{"formula": "Ba2UZnO6", "sg": "Fm-3m", "case": "neutral U-on-Ba antisite, 40-atom cell", "xc": "DFT (PBEsol)", "mean outward relaxation of the nearest neighbours around the defect [Å]": -0.140, "displacement d_max of the most displaced host atom [Å]": 0.752}
{"formula": "Ca1 Fe1 Ru1 Si2", "sg": "I4̄m2", "case": "V_Ru⁰, supercell of 25 atoms", "xc": "DFT (r2SCAN)", "mean outward relaxation of the nearest neighbours around the defect [Å]": -0.069, "displacement d_max of the most displaced host atom [Å]": 0.147}
{"formula": "Ag1 Ru1 Sc4", "sg": "P4/mmm", "case": "V_Ag⁰, supercell of 24 atoms", "xc": "DFT (r2SCAN)", "mean outward relaxation of the nearest neighbours around the defect [Å]": -0.046, "displacement d_max of the most displaced host atom [Å]": 0.074}
{"formula": "Ga5 Ir1 Sc3", "sg": "P31m", "case": "Ir_Sc⁰, supercell of 27 atoms", "xc": "DFT (r2SCAN)", "mean outward relaxation of the nearest neighbours around the defect [Å]": -0.035, "displacement d_max of the most displaced host atom [Å]": 0.270}
{"formula": "AlSiP3", "sg": "Pnma", "case": "neutral P-on-Si antisite, 40-atom cell", "xc": "DFT (r2SCAN)", "mean outward relaxation of the nearest neighbours around the defect [Å]": -0.008, "displacement d_max of the most displaced host atom [Å]": 0.029}
{"formula": "C1 Pd2 V2", "sg": "R3̄m", "case": "Vac_Pd⁰, supercell of 35 atoms", "xc": "DFT (r2SCAN)", "mean outward relaxation of the nearest neighbours around the defect [Å]": -0.009, "displacement d_max of the most displaced host atom [Å]": 0.049}
{"formula": "Au1 Cu5 Ga2", "sg": "I4/mmm", "case": "Au_Ga⁰, supercell of 32 atoms", "xc": "DFT (r2SCAN)", "mean outward relaxation of the nearest neighbours around the defect [Å]": 0.047, "displacement d_max of the most displaced host atom [Å]": 0.066}
{"formula": "Al1 Ta6 W5", "sg": "C2/m", "case": "V_Ta⁰ (next to 1 Al, 6 Ta and 7 W), supercell of 24 atoms", "xc": "DFT (r2SCAN)", "mean outward relaxation of the nearest neighbours around the defect [Å]": -0.026, "displacement d_max of the most displaced host atom [Å]": 0.113}
{"formula": "Au6 Cr1 In1", "sg": "P4/mmm", "case": "Cr_In⁰, supercell of 32 atoms", "xc": "DFT (r2SCAN)", "remark": "not the ground state", "mean outward relaxation of the nearest neighbours around the defect [Å]": -0.040, "displacement d_max of the most displaced host atom [Å]": 0.047}
{"formula": "Ag1 Au2", "sg": "I4₁/amd", "case": "V_Au⁰ (next to 6 Ag and 6 Au), supercell of 24 atoms", "xc": "DFT (r2SCAN)", "mean outward relaxation of the nearest neighbours around the defect [Å]": -0.031, "displacement d_max of the most displaced host atom [Å]": 0.068}
{"formula": "MgLaCu", "sg": "P-62m", "case": "neutral La vacancy, 27-atom cell", "xc": "DFT (r2SCAN)", "mean outward relaxation of the nearest neighbours around the defect [Å]": -0.049, "displacement d_max of the most displaced host atom [Å]": 0.352}
{"formula": "Ag4CuIn", "sg": "P4/mmm", "case": "neutral Ag vacancy (12-fold site), 24-atom cell", "xc": "DFT (r2SCAN)", "mean outward relaxation of the nearest neighbours around the defect [Å]": -0.037, "displacement d_max of the most displaced host atom [Å]": 0.068}